formula & symmetry & case & method & result \\
\hline
La$_{2}$Au$_{2}$Al & P4/mbm & neutral Al vacancy, 30 atoms per supercell & PBEsol & density of states within about 0.4 eV of the Fermi level 0.743 states/eV per atom \\
V$_{6}$MoAl & Amm2 & Al-site Si, substitution level 1/4 & HISS & density of states within about 0.4 eV of the Fermi level 0.671 states/eV per atom \\
D03 Fe$_{3}$Ga & Fm$\bar{3}$m & Fe-site Ge (next to 8 Fe), with 8.33% germanium & r2SCAN & density of states within about 0.4 eV of the Fermi level 0.790 states/eV per atom; spin polarisation near the Fermi level -55.87 %; net spin moment of the cell 27.17 μB; largest spin moment on one atom 2.716 μB \\
Ba$_{3}$Ga$_{5}$ & P6$_{3}$/mmc & neutral Ga vacancy (4-fold site), 32 atoms per supercell & HISS & density of states within about 0.4 eV of the Fermi level 0.338 states/eV per atom \\
Si$_{4}$C$_{3}$Ge & Amm2 & - & LDA & density of states within about 0.4 eV of the Fermi level 0.108 states/eV per atom \\
CrWN$_{2}$ & Pmm2 & -1.6% biaxial epitaxial strain on (001), i.e. {10-10} referred to the hexagonal parent cell & vdW-DF-C09 & density of states within about 0.4 eV of the Fermi level 0.603 states/eV per atom \\
Sc$_{3}$Co$_{2}$In$_{4}$ & P$\bar{6}$ & Co-site Mn (6-fold site), substitution level 1/6 & PBEsol & density of states within about 0.4 eV of the Fermi level 0.622 states/eV per atom; spin polarisation near the Fermi level -17.06 %; net spin moment of the cell 3.548 μB; largest spin moment on one atom 3.154 μB \\
Mn6Co5Pt & Immm & - & HSE06 & density of states within about 0.4 eV of the Fermi level 0.528 states/eV per atom; spin polarisation near the Fermi level -45.81 %; largest spin moment on one atom 3.660 μB \\